{"formula": "SrBr2", "sg": "P2_1/c", "xc": "r2SCAN meta-GGA", "net magnetic moment μ [μB/atom]": 0.00}
{"formula": "Pt4Se3Cl2", "sg": "I-4m2", "xc": "r2SCAN+rVV10", "mean atomic volume [Å³ per atom]": 21.8}
{"formula": "Ac2Mn3O9", "sg": "P-3m1", "xc": "r2SCAN meta-GGA", "highest magnetic moment on any atom [Bohr magnetons]": 2.40, "Js [T]": 0.00, "min(E_non-FM) − EFM [meV per magnetic atom]": -96.7}
{"formula": "Cu2BaO4", "sg": "Cmmm", "xc": "r2SCAN meta-GGA", "computed Eg^dir [eV]": 1.32}
{"formula": "SbF3", "sg": "Pnma", "xc": "r2SCAN meta-GGA", "density [g/cm^3]": 4.57, "energy relative to the most stable decomposition products [meV/atom]": -79, "atomization energy per atom [eV/atom]": 3.77, "lab value": "SbF3 (Ama2): cohesive energy 3.66 eV per atom (heats of formation); SbF3 (orthorhombic, Ama2): density 4.379 g/cm³ (294 K)"}
{"formula": "Ru2SiAs", "sg": "Pmn2_1", "xc": "r2SCAN meta-GGA", "density [g/cm^3]": 8.95, "atomization energy per atom [eV/atom]": 5.49, "density of states at the Fermi energy [per eV per atom]": 0.313}
{"formula": "PbBaTe2", "sg": "R-3m", "xc": "r2SCAN+rVV10", "ΔEf [eV/atom]": -1.27}
{"formula": "Cu2KAs4", "sg": "I4/mmm", "xc": "r2SCAN meta-GGA", "density [g/cm^3]": 4.96, "energy relative to the most stable decomposition products [meV/atom]": 47, "atomization energy per atom [eV/atom]": 3.06, "density of states at the Fermi energy [per eV per atom]": 0.19}
{"formula": "La2MnCrO6", "sg": "P21/c", "xc": "DFT (PBE)", "net magnetic moment μ [μB/atom]": 0.10}
{"formula": "Ga7Dy2Ge5", "sg": "P1", "xc": "r2SCAN meta-GGA", "density [g/cm^3]": 6.22, "density of states at the Fermi energy [per eV per atom]": 0.298}
{"formula": "VLiRb2Br6", "sg": "C2/m", "xc": "r2SCAN+rVV10", "ΔEf [eV/atom]": -1.65}
{"formula": "MgBaI4", "sg": "I-4", "xc": "HSE06 hybrid DFT", "computed band gap [eV]": 4.15}